DFT results

r²SCAN+rVV10 shifted to the HSE06 gap gives RbLiNbCl$_{6}$ [P$\bar{3}$1c] an ordinary-ray index of refraction at a wavelength of 589 nm of 1.70 and a refractive index n$_{c}$ at 589 nm of 1.75. r²SCAN shifted to the HSE06 gap gives Cu$_{3}$GeO$_{2}$(PO$_{4}$)$_{2}$ [P2$_{1}$/m] a refractive index n at 29° from [100] (λ = 589 nm) of 1.75, a refractive index along the b axis at 589 nm of 1.86 and a refractive index at 43° from [001] at a wavelength of 589 nm of 1.87. r²SCAN+rVV10 shifted to the HSE06 gap gives Cs2RbSeF [P4/mmm] an ordinary-ray index of refraction at a wavelength of 589 nm of 2.01 and a refractive index n$_{c}$ at 589 nm of 1.98. r²SCAN+rVV10 shifted to the HSE06 gap gives InSeF [C2/m] a refractive index at 24° from [001] at a wavelength of 589 nm of 2.24, a refractive index along the b axis at 589 nm of 2.56 and a refractive index n at 47° from [100] (λ = 589 nm) of 2.63. r²SCAN+U shifted to the HSE06 gap predicts that MgV$_{4}$O$_{8}$ [Pm] has a refractive index n at 18° from [100] (λ = 589 nm) of 2.54, a refractive index along the b axis at 589 nm of 2.71 and a refractive index at 17° from [001] at a wavelength of 589 nm of 3.65. r²SCAN+rVV10 shifted to the HSE06 gap gives C$_{10}$H$_{16}$CdN$_{2}$O$_{4}$S$_{4}$ [P$\bar{1}$] a refractive index at 21° from [001] at a wavelength of 589 nm of 1.66, a refractive index at 589 nm for light polarized at 53° to b of 1.69 and a refractive index at 589 nm nearly parallel to a* of 1.93. r²SCAN shifted to the HSE06 gap gives BaHg$_{2}$F$_{6}$ [P$\bar{3}$1m] an ordinary-ray index of refraction at a wavelength of 589 nm of 1.60 and a refractive index n$_{c}$ at 589 nm of 1.56. r²SCAN+rVV10 shifted to the HSE06 gap predicts that C12H19BO4 [P-1] has a refractive index n at 31° from [100] (λ = 589 nm) of 1.53, a refractive index at 589 nm for light polarized at 44° to b of 1.74 and a refractive index at 39° from [001] at a wavelength of 589 nm of 1.83.